At the optB88-vdW level, YInSTe (R-3m) shows an electronic DOS in a window of about ±0.2 eV centered on the Fermi energy of 0.080 states/eV per atom.